DFT results

Compound, System, Theory, Remark, ¹¹⁵In C_Q [MHz], Quadrupole asymmetry parameter η
low-density a-InGaZnO4 model with ρ = 4.75 g·cm⁻³, "In atom (bonded to 5 O; 3.94 Å from the defect) at interstitial H (charge -1; as H on metal; nearest metals Ga at 1.6 Å, Zn at 2.1 Å, Ga at 3.2 Å, Zn at 3.4 Å and In at 3.7 Å)", r²SCAN, "such values missed their lab check, which had only other elements; a learned potential made the glass; usually not the lowest form at this charge", 185, 0.47